bulk SrF2 [Fm-3m], etch reaction SrF2(s) + 2 Hdmae(g) → Sr(dmae)2(g) + 2 HF(g) (dmae = 2-dimethylaminoethoxide)
functional: rev-vdW-DF2//r²SCAN+rVV10
remark: only r2SCAN+rVV10 has a lab check's verdict
overall reaction energy per atom removed: 4.84 eV